Computed values

Q: What does HSE give for CsRb₂Ir₃S₆ (Cm, #8)?
A: The average volume per atom is 22 Å³/atom.

Q: What does PBEsol+U give for Cd3Zn2SeTe4 (I-4m2)?
A: The calculated energy gap is 0.6 eV.

Task: estimate the r²SCAN result for LaAu₂Cd₂ (I4/mmm, #139) (at the lattice parameters of LaAu₂Ag₂).
Answer: density of states N(E) averaged over approximately E_F ± 0.2 eV 0.435 states/eV per atom, direction-averaged Drude plasma frequency 5.864 eV, unscreened plasma energy in the basal plane 6.247 eV, bare c-axis plasma frequency ω_p,c 5.011 eV, direction-averaged resistivity scaling figure of merit (ρ_0λ) 12.13 10⁻¹⁶ Ω m² and in-plane ρ_0 × λ (⊥ c) 11.01 10⁻¹⁶ Ω m²

Task: estimate the GGA-PBEsol result for Na₂CdHfSe₂Te₂ (Fmm2, #42) (remark: doubtful).
Answer: direction-averaged hole mass m_h (harmonic mean) 0.888 m_e

Task: estimate the r2SCAN+D3(BJ) result for ordered AsSeI₀.₂₅Br₀.₇₅ (Cm, #8).
Answer: direction-averaged hole mass m_h (harmonic mean) 1.089 m_e, highest Gamma-point phonon wavenumber of the calculated cell 257.5 cm^-1 and E_mix (ref. AsSeBr and AsSeI, both P21/m) 1.144 meV per atom

Task: estimate the SevenNet-0 (machine-learned potential) result for SnSiC (P3̄m1, #164) (remark: without LO-TO splitting).
Answer: highest phonon wavenumber at q = 0 (without LO–TO splitting) 1214 cm^-1

Q: What does HSE12 give for Ba₂LaBiO₆ (C2/m, #12)?
A: The calculated energy gap is 4.2 eV.
When it is measured, the optical gap is 1.77 eV (monoclinic double perovskite, powder, diffuse reflectance).

Q: What does HSE12s give for hexagonal BN?
A: The calculated energy gap is 5.7 eV.
In the lab, BN (P63/mmc) shows a band gap of 5.8 eV (hexagonal, direct).

Q: What does r2SCAN+SOC give for La₄Sc (R3̄m, #166) (remark: doubtful: it includes the strain energy of another functional's geometry)?
A: The E_form is 0.0 eV atom⁻¹.

Task: estimate the GGA-PBEsol result for Zr₅Li (P4/mmm, #123).
Answer: electrical resistivity at 300 K 77 micro-ohm cm

Task: estimate the HSE result for ordered RbSbS₀.₅Se₁.₅ (P1, #1).
Answer: calculated energy gap 2.2 eV

Q: What does TM give for ScPt₂Zn₃ (P6/mmm, #191)?
A: The density of states N(E) averaged over approximately E_F ± 0.2 eV is 0.564 states/eV per atom.

Q: What does GGA-PBEsol give for IrPdCuAl (F4̄3m, #216)?
A: The bulk elastic modulus is 217 GPa.

Task: estimate the GGA-PBEsol result for ZrTa₃O₆ (R3̄, #148) (remark: doubtful).
Answer: static relative permittivity 15

Task: estimate the HSE result for LaLuZrGa₂ (I4̄m2, #119) (under an applied pressure of 8 GPa).
Answer: lowest optical phonon frequency at Γ (imaginary shown as negative) 90.03 cm^-1

Q: What does TM give for Si₅C₃ (Amm2, #38) (under an applied pressure of 16 GPa)?
A: The average volume per atom is 11 Å³/atom.

Q: What does GGA-PBEsol give for NbAg₄ (I4/m, #87) (biaxial ε_∥ = -3%, (001) plane)?
A: The average volume per atom is 16 Å³/atom.

Q: What does PET-MAD-S 1.6 (machine-learned potential) give for NaIn₂GaI₄ (P2/m, #10) (uniaxial strain ε = -0.75% along [001])?
A: The average volume per atom is 38 Å³/atom.

Task: estimate the HSE result for Rb₂Pt (Fm3̄m, #225) (at the lattice parameters of K₂Pt).
Answer: calculated energy gap 2.4 eV

Q: What does r2SCAN+D4 give for ordered Sr₂.₅Ca₀.₅Ag₂Zn (C2/m, #12)?
A: The average volume per atom is 28 Å³/atom.

Q: What does GGA-PBEsol give for NaMoCl₆ (R3̄, #148)?
A: The a-axis lattice constant is 6.306 angstrom, the lattice parameter c is 17.29 angstrom, the volumetric mass density is 2.774 g/cc and the mean NN distance is 2.384 angstrom.

Q: What does r²SCAN give for AcZn₂PAsN₃ (Cm, #8)?
A: The mean nearest-neighbor distance d_NN(N) is 1.625 angstrom and the mean nearest-neighbor distance d_NN(As) is 2.434 angstrom.

Q: What does HSE give for NaSr₂AgCl₆ (R3, #146)?
A: The calculated energy gap is 5.1 eV.

Q: What does DFT-LDA give for YCuGa5 (P4/mmm)?
A: The density of states N(E) averaged over approximately E_F ± 0.2 eV is 0.402 states/eV per atom.